[DFT-r2SCAN] TmPt2Sn (P63/mmc, No. 194): V/N = 19.6 Å3/atom
[r2SCAN+rVV10 shifted to the HSE06 gap] OsCl2F2 (Cmmm, No. 65): refractive index for 589 nm light polarised parallel to the a-axis = 1.99, real part of the refractive index for E ∥ b at 589 nm = 2.09, real part of the refractive index for E ∥ c at 589 nm = 2.47
[DFT-r2SCAN] KSmP2S7 (P21/c, No. 14) (remark: 4f levels left out): energy above the convex hull = 0.0 meV per atom, crystal density = 2.89 g cm⁻³
[DFT-r2SCAN] ScZrIr2Ga4 (Amm2): plasma frequency = 4.01 eV, RMS Fermi velocity = 4.36 ×10⁵ m/s, λ × ρ0 = 14.4 ×10⁻¹⁶ Ω m², minimum unscreened plasma frequency = 2.90 eV, highest plasma frequency ωp in any direction = 4.83 eV, ρλ product along the best axis = 9.91 ×10⁻¹⁶ Ω m²
[r2SCAN + SOC] K3Ce2NpN6 (C2/m): valence-band spin splitting = 0.00 meV, linear-in-k valence-band spin-splitting parameter = 0.00 eV Å, spin splitting of the conduction band = 0.00 meV, conduction-band spin-splitting coefficient α = 0.00 eV Å
[r2SCAN+rVV10 shifted to the HSE06 gap] TmSI (Pmmn, No. 59) (remark: 4f levels left out): optical absorption edge at 1 μm⁻¹ (direct transitions only) = 3.84 eV, calculated absorption edge offset above Eg = 0.38 eV, optical absorption edge at 10 μm⁻¹ (direct transitions only) = 4.04 eV, optical absorption coefficient for vertical transitions at a wavelength of 589 nm = 0.00 per μm, photovoltaic efficiency limit of a 0.5 μm film from direct optical transitions = 0.2 %
[DFT-r2SCAN] Sr3TaN3 (P63/m, No. 176): calculated logarithmic volume derivative of the minimum direct bandgap = -2.15 eV, bulk modulus = 63.2 GPa
[DFT-r2SCAN] LaY2Sn7 (Cmmm): reflectivity (450 nm) = 65 %, reflectivity (550 nm) = 66 %, reflectivity (633 nm) = 66 %, reflectivity (650 nm) = 67 %
[DFT-r2SCAN] LaNi2Zn10 (Fmmm): 400–700 nm absorption cross section per volume of a sphere in water in the small-particle limit = 14 μm²/μm³, 700–1350 nm absorption cross section per volume of a sphere in water in the small-particle limit = 4.3 μm²/μm³
[DFT-r2SCAN] Y4Ni2C5 (Pmm2, No. 25): reflectivity (450 nm) = 36 %, reflectivity (550 nm) = 43 %, reflectivity (633 nm) = 44 %, reflectivity (650 nm) = 44 %
[DFT-r2SCAN] Rh2Zn3 (P4/m, No. 83): calculated energy gap = 0.00 eV
[DFT-HSE06] Rb4SrU3S12 (Im-3m): calculated Eg^SOC = 0.88 eV
[r2SCAN+rVV10 shifted to the HSE06 gap] K6Ti2OS6 (P21/c, No. 14): optical absorption edge at 1 μm⁻¹ (direct transitions only) = 3.71 eV, calculated absorption edge offset above Eg = 0.06 eV, optical absorption edge at 10 μm⁻¹ (direct transitions only) = 3.89 eV, optical absorption coefficient for vertical transitions at a wavelength of 589 nm = 0.00 per μm, photovoltaic efficiency limit of a 0.5 μm film from direct optical transitions = 0.6 %
[r2SCAN+U] KMn6(P3O10)(P2O7)2 (P21/m, No. 11): hole effective mass at 13° from the normal to the ab plane = 17 m_e
[DFT-r2SCAN] Ti3Fe2Pd2As4 (Pm, No. 6): As 4s orbital occupancy per atom = 1.6, occupied As 4s band center relative to the Fermi level = -12.06 eV, As 4p orbital occupancy per atom = 3.9, occupied As 4p band center relative to the Fermi level = -4.15 eV
[DFT-r2SCAN] Sc3Ag2 (P4/mmm, No. 123): net magnetization = 0.00 Bohr magnetons per atom